Crystal, Symmetry, Method, Result
Y3CoSn2, Pnma, r2SCAN, theoretical band gap including spin-orbit coupling 0.00 eV
monoclinic Au2Zn4Ga intermetallic, "C2/m, monoclinic", r2SCAN, minimum gold–zinc bond distance d_min 2.56 Å; minimum zinc–gallium bond distance d_min 2.64 Å
orthorhombic Ag2In8Ga3 intermetallic, "Cmmm, orthorhombic", r2SCAN, CIELAB lightness L* 93; CIELAB a* 0.00; CIE 1976 b* coordinate 0.00; chroma (C*ab) 0.00
C14 Mn2Ta, -, r2SCAN, per-atom electron population of the occupied Ta(5d) states 4.2; DOS-weighted average of E − EF over occupied Ta 5d states -2.21 eV; per-atom electron population of the occupied Mn(3d) states 5.7; DOS-weighted average of E − EF over occupied Mn 3d states -2.81 eV
Ru4RhAl5, P4/mmm, r2SCAN, incompressibility 221 GPa
Cu3Ru4O12, Im-3, r2SCAN+U, imaginary part of the interband dielectric function at 3 eV 7.3; imaginary part of the interband dielectric function at 5 eV 7.1
tetragonal rubidium palladium fluoride Rb2PdF4, "P4/mmm, tetragonal", r2SCAN, average Bader volume per Rb atom 24.7 Å^3; average Bader volume per Pd atom 18.6 Å^3; average Bader volume per F atom 15.8 Å^3
monoclinic rubidium mercury vanadium bromide RbHgV2Br8, "C2/m, monoclinic", HSE06, maximum magnitude of the atomic-sphere moment μ(V) 1.72 μB; maximum magnitude of the atomic-sphere moment μ(Hg) 0.41 μB